Computed values

Crystal; Case; Theory; Remark; ΔEr averaged over coverage from 0 to this value [eV]
initially bare Mo(100), after adsorbing 1.3 S per nm²; reaction S(g) → S(surface), 0.79 nm² cell; RPBE//r²SCAN+rVV10; "r2SCAN+rVV10 missed its lab check; a rebuilt layer, which a real surface needn't reach; r2SCAN+rVV10's magnetism here may be an artefact"; -6.01